DFT results

An O atom (bonded to 4 In; 3.18 Å from the defect) at an O vacancy holding two H (charge +2; as one H on metal and a hydroxyl; the missing O was bonded to 2 In and 2 Zn; nearest metals In at 1.9 Å, In at 2.1 Å, Zn at 2.4 Å, Zn at 3.1 Å and Ga at 3.6 Å) in low-density amorphous structure of InGaZnO<sub>4</sub> at 5.53 grams per cubic centimetre was studied in HSE06 on r2SCAN geometries (remark: such values missed their lab check; a learned potential made the glass), where its nuclear quadrupole coupling constant C_Q of ¹⁷O equals 2.26 MHz.
An O atom (neighbours In at 2.10 Å (which has 5 O), In at 2.12 Å (6 O), In at 2.26 Å (6 O), In at 2.28 Å (5 O); 3.62 Å from the defect) at interstitial H (charge -1; as H on metal; nearest metals Zn at 1.7 Å, In at 2.1 Å, Ga at 2.2 Å, In at 3.2 Å and In at 3.7 Å) in amorphous multicomponent oxide with In, Ga and Zn cations in a mole ratio of 4:1:1 was studied in HSE06 on r2SCAN geometries (remark: such values missed their lab check; a learned potential made the glass; usually not the lowest form at this charge; includes a lasting rearrangement of the glass), where its nuclear quadrupole coupling constant C_Q of ¹⁷O equals 3.06 MHz and its quadrupole asymmetry parameter η equals 0.31.